Simulation summary

At the GGA-PBEsol level, YHfNbO6 [P-31c] shows a lowest q = 0 optical phonon frequency ν_opt (minus sign if imaginary) of 54.53 cm-1, a mean high-frequency relative permittivity of 4.808, a n∞ (orientational average) of 2.193 and a birefringence (ne − no) of -0.256.

According to BEEF-vdW, L12 InAg3 has a lowest q = 0 optical phonon frequency ν_opt (minus sign if imaginary) of 83.13 cm-1.

According to GGA-PBEsol, Al3Ga2P3As2 [No. 160] has a lowest q = 0 optical phonon frequency ν_opt (minus sign if imaginary) of 49.23 cm-1.

At the r2SCAN+rVV10 level, SiC (silicon carbide) [No. 187] ([11-20] axis strained uniaxially by +1%) shows a lowest q = 0 optical phonon frequency ν_opt (minus sign if imaginary) of 61.28 cm-1.

According to r²SCAN, Be3ZnSeTe3 [Pm] (+1% biaxial strain in the (100) plane) has a lowest q = 0 optical phonon frequency ν_opt (minus sign if imaginary) of 58.45 cm-1.

According to r²SCAN, Sc2CuLiSe4 [No. 121] (applied [100]–[001] shear of +5.4%) has a lowest q = 0 optical phonon frequency ν_opt (minus sign if imaginary) of 59.77 cm-1, a mean high-frequency relative permittivity of 6.252 and a n∞ (orientational average) of 2.500.

At the GGA-PBEsol level, Al2GaScN4 [No. 65] shows a lowest q = 0 optical phonon frequency ν_opt (minus sign if imaginary) of 177.3 cm-1.

At the PET-OMAD-S (machine-learned potential) level, Sc2S3 (scandium(III) sulfide) [No. 71] shows a lowest q = 0 optical phonon frequency ν_opt (minus sign if imaginary) of 117.8 cm-1.

At the GGA-PBEsol level, Cu2GeSTe2 [No. 44] (+3% uniaxial deformation along [001], cell otherwise fixed) shows a lowest q = 0 optical phonon frequency ν_opt (minus sign if imaginary) of 52.97 cm-1.

At the HSE06+D3 level, C2BrNO [No. 2] (under 1.5 GPa pressure) shows a lowest q = 0 optical phonon frequency ν_opt (minus sign if imaginary) of 43.52 cm-1.

According to GGA-PBEsol, Nb2TaC [No. 194] has a lowest q = 0 optical phonon frequency ν_opt (minus sign if imaginary) of -52.10 cm-1.

At the HSE level, LaYAl2 [P4/mmm] shows a lowest q = 0 optical phonon frequency ν_opt (minus sign if imaginary) of 95.85 cm-1.